Crystal; Space group; Case; Functional; Remark; Result
Ba2LiAg3In2Ge2; Pmm2, orthorhombic; -; DFT-r2SCAN; -; "density of states within about 0.4 eV of the Fermi level 0.521 states/eV per atom; energy of mixing from Ba2LiAg3In4 and Ba2LiAg3Ge4 in the P-4m2 structure 2.140 meV/atom"
Sr3Al11; C2/m, monoclinic; Ga_Al center (12-fold site), sublattice concentration 1/22; DFT-HSE06; -; density of states within about 0.4 eV of the Fermi level 0.323 states/eV per atom
molybdenum mononitride (MoN); P3m1, trigonal; Sn_Mo center, sublattice concentration 1/18; DFT-HSE06; -; density of states within about 0.4 eV of the Fermi level 0.420 states/eV per atom
YB4; P4/mbm; Sr substituting for Y, 1 in 8; HLE17; -; density of states within about 0.4 eV of the Fermi level 0.128 states/eV per atom
Sr3NbTi2O9; P-3m1, trigonal; -; HISS; -; density of states within about 0.4 eV of the Fermi level 0.165 states/eV per atom
U2Ir2In; P4/mbm, tetragonal; -; EV93; -; "density of states within about 0.4 eV of the Fermi level 1.884 states/eV per atom; spin polarisation near the Fermi level 50.71 %; largest spin moment on one atom 1.450 μB"
BaPd4Bi2; P4_2/mnm, tetragonal; Pd_Ba^{0} center, supercell of 28 atoms; DFT-HSE06; -; density of states within about 0.4 eV of the Fermi level 0.444 states/eV per atom
Pd12Sn3Bi; P4/mmm, tetragonal; -; TASK; -; density of states within about 0.4 eV of the Fermi level 0.264 states/eV per atom
Ti3Pt2PdZn2Al; Amm2, orthorhombic; Pt_Zn^{0} center, supercell of 27 atoms; DFT-PBEsol; -; density of states within about 0.4 eV of the Fermi level 0.702 states/eV per atom
HfFe4Al; F-43m, cubic; Zr_Hf center, sublattice concentration 1/4; HISS; -; "density of states within about 0.4 eV of the Fermi level 0.498 states/eV per atom; spin polarisation near the Fermi level -36.89 %; net spin moment of the cell 38.89 μB; largest spin moment on one atom 2.947 μB"
Ta3W2N5; P-6m2, hexagonal; V_Ta^{0} center (site 1 of 2), supercell of 40 atoms; DFT-r2SCAN; -; density of states within about 0.4 eV of the Fermi level 0.302 states/eV per atom
ZrTi3NbN5; R3m, rhombohedral; -; DFT-r2SCAN; -; density of states within about 0.4 eV of the Fermi level 0.404 states/eV per atom
Au4Zn3In; P4/mmm, tetragonal; V_Zn^{0} center (site 1 of 3), supercell of 32 atoms; MS-B86bl; doubtful; density of states within about 0.4 eV of the Fermi level 0.274 states/eV per atom
NiFe; R3m, rhombohedral; Pt_Ni center (site 3 of 4), Pt doping level: 25%; AM05; -; "density of states within about 0.4 eV of the Fermi level 1.081 states/eV per atom; spin polarisation near the Fermi level -55.95 %; net spin moment of the cell 12.96 μB; largest spin moment on one atom 2.730 μB"
Mn4GaGe3; R3, rhombohedral; -; DFT (LDA); -; "density of states within about 0.4 eV of the Fermi level 0.710 states/eV per atom; spin polarisation near the Fermi level -2.78 %"
Cu4GaGe; Imma, orthorhombic; Pt_Cu center (next to 7 Cu, 4 Ga and 1 Ge), Pt doping level: 12.5%; optB86b-vdW; doubtful: the cells may differ in a second way, such as a distortion that only some of them made, so their differences needn't come from the stated change; density of states within about 0.4 eV of the Fermi level 0.253 states/eV per atom
ordered LaCuGe0.5Sn0.5; P-6m2, hexagonal; As_Ge center, sublattice concentration 1/4; DFT-PBEsol; -; density of states within about 0.4 eV of the Fermi level 0.582 states/eV per atom
Ag7Cu; Cmmm, orthorhombic; -; DFT-HSE06; -; density of states within about 0.4 eV of the Fermi level 0.222 states/eV per atom
Mo4NiCuAl10; Pmmm, orthorhombic; -; DFT (LDA); -; density of states within about 0.4 eV of the Fermi level 0.473 states/eV per atom
Mg4As3; I-43d, cubic; V_As^{0} center, supercell of 56 atoms; DFT-PBEsol; -; density of states within about 0.4 eV of the Fermi level 0.402 states/eV per atom
La3Ni8Sn; Cm, monoclinic; V_Ni^{0} center (site 1 of 4), supercell of 36 atoms; DFT-HSE06; -; density of states within about 0.4 eV of the Fermi level 0.468 states/eV per atom
CuMn4GaSe8; I-4m2, tetragonal; Ga_Mn^{0} center, supercell of 28 atoms; r2SCAN+rVV10; -; "density of states within about 0.4 eV of the Fermi level 0.334 states/eV per atom; spin polarisation near the Fermi level 92.66 %; net spin moment of the cell 27.96 μB; largest spin moment on one atom 4.100 μB"
PdTa2S4Se2; C2/m, monoclinic; -; DFT (LDA); -; density of states within about 0.4 eV of the Fermi level 0.155 states/eV per atom
ordered Sr0.75Ca0.25Rh2; Cm, monoclinic; -; r2SCAN+D3(BJ); doubtful: the average over energy may be far from the value at the Fermi level itself, and can even change the other way; density of states within about 0.4 eV of the Fermi level 1.025 states/eV per atom